According to r2SCAN, Y3Au (Pnma) has a mean Bader charge (Y) of 0.99 e and a mean Bader charge (Au) of -2.97 e.

At the r2SCAN level, Ag2CaGe2 (No. 129) shows a mean Bader charge (Ca) of 1.44 e, a mean Bader charge (Ag) of -0.42 e and a mean Bader charge (Ge) of -0.31 e.

At the r2SCAN level, Ag2Sr5O8 (No. 139) shows a mean Bader charge (Ag) of 0.99 e, a mean Bader charge (Sr) of 1.59 e and a mean Bader charge (O) of -1.24 e.

According to r2SCAN, HgK2Si4O10 (No. 2) has a mean Bader charge (K) of 0.88 e, a mean Bader charge (Hg) of 1.14 e, a mean Bader charge (Si) of 3.33 e and a mean Bader charge (O) of -1.62 e.

According to r2SCAN, GdTaO4 (Cmc21) has a mean Bader charge (Gd) of 2.23 e, a mean Bader charge (Ta) of 3.03 e and a mean Bader charge (O) of -1.31 e.

According to r2SCAN, ThCdF6 (No. 225) has a mean Bader charge (Cd) of 1.57 e, a mean Bader charge (Th) of 3.03 e and a mean Bader charge (F) of -0.77 e.

According to r2SCAN+U, CrCsF4 (No. 189) has a mean Bader charge (Cs) of 0.94 e, a mean Bader charge (Cr) of 2.07 e and a mean Bader charge (F) of -0.75 e.

According to r2SCAN, ZrMn2Se4 (No. 91) has a mean Bader charge (Mn) of 1.18 e, a mean Bader charge (Zr) of 2.09 e and a mean Bader charge (Se) of -1.11 e.

According to r2SCAN, Al3CoSc2 (No. 194) has a mean Bader charge (Sc) of 1.42 e, a mean Bader charge (Co) of -2.72 e and a mean Bader charge (Al) of -0.04 e.

At the r2SCAN+rVV10 level, FeTc2O8 (C2/m) shows a mean Bader charge (Fe) of 1.81 e, a mean Bader charge (Tc) of 2.59 e and a mean Bader charge (O) of -0.87 e.

According to r2SCAN, Al3Dy2Si2 (No. 12) has a mean Bader charge (Dy) of 1.35 e, a mean Bader charge (Al) of 0.32 e and a mean Bader charge (Si) of -1.82 e.

At the r2SCAN level, AlPt2Mg4Si (No. 187) shows a mean Bader charge (Mg) of 1.56 e, a mean Bader charge (Pt) of -3.87 e, a mean Bader charge (Al) of 1.59 e and a mean Bader charge (Si) of -0.07 e.

At the r2SCAN+U+rVV10 level, MnCuKCl5 (No. 15) shows a mean Bader charge (K) of 0.87 e, a mean Bader charge (Cu) of 0.97 e, a mean Bader charge (Mn) of 1.49 e and a mean Bader charge (Cl) of -0.67 e.

At the r2SCAN level, beta-ZnP2O6 shows a mean Bader charge (Zn) of 1.48 e, a mean Bader charge (P) of 3.89 e and a mean Bader charge (O) of -1.54 e.

According to r2SCAN+rVV10, C11H9CuIN3O (No. 2) has a mean Bader charge (Cu) of 0.54 e, a mean Bader charge (C) of 0.25 e, a mean Bader charge (O) of -0.77 e, a mean Bader charge (N) of -1.08 e, a mean Bader charge (H) of 0.14 e and a mean Bader charge (I) of -0.52 e.

At the r2SCAN level, NiCo2Zr2 (No. 15) shows a mean Bader charge (Zr) of 1.42 e, a mean Bader charge (Co) of -1.00 e and a mean Bader charge (Ni) of -0.84 e.